Simulation summary

* Ni3Al2B2 in Cmmm: r²SCAN mean interband ε″ (800–2500 nm) 21
* Li13Si4 in Pbam: r²SCAN mean interband ε″ (800–2500 nm) 9.5
* Sr2CuAuAl4 in Amm2: r²SCAN mean interband ε″ (800–2500 nm) 26
* YHfGa3 in Cmcm: r²SCAN mean interband ε″ (800–2500 nm) 25
* Ti4AlN2 in Cmcm: r²SCAN mean interband ε″ (800–2500 nm) 34
* Pd4Sb in Cmmm: r²SCAN mean interband ε″ (800–2500 nm) 31
* Mg4Pd15Bi in P4/mmm: r²SCAN mean interband ε″ (800–2500 nm) 44
* RhPt3Al4 in R3: r²SCAN mean interband ε″ (800–2500 nm) 21